First-principles data

When tetragonal Ba2Nb2O5N in P4/mmm is calculated with PBEsol, the ΔH_f is -2.69 eV atom⁻¹.

We ran r²SCAN+rVV10 on the (001) surface of NbReO6 in P21 and found that its ionisation energy I at the semilocal level is 9.00 eV and its electron affinity E_ea calculated with a semilocal XC functional is 7.20 eV.

When orthorhombic Ti5Ge4 in Pnma is calculated with r2SCAN, the modulus of rigidity is 86 GPa and the modulus of elasticity is 214 GPa.

When SnGe17As2 in I-4 is calculated with r²SCAN+rVV10, the crystallographic density D_x is 5.35 g cm⁻³, the energy relative to competing phases is 25 meV/atom and the atomization energy per atom is 3.92 eV atom⁻¹.